## B20 RhSi
WC results
calculated E_g: 0.0 eV

## Ga7AlSb2PAs5 (space group Pm)
PET-MAD-S 1.6 (machine-learned potential) results
volume: 24 A^3/atom

## HgInGaTe4 (space group I-4)
WC results
average electron effective mass: 0.05 m_0

## rhombohedral Sb (space group R-3m), under +1.5% of biaxial strain in the (0001) plane
DFT (r2SCAN) results
D(E) averaged from about 0.4 eV below to about 0.4 eV above E_F: 0.214 states/eV per atom